1. triclinic bismuth indium sulfide (Bi3In4S10) (P-1), hole trapped by its own lattice distortion: DFT-r2SCAN trapping energy 0.13 eV, level above valence band 0.39 eV, distortion energy 0.26 eV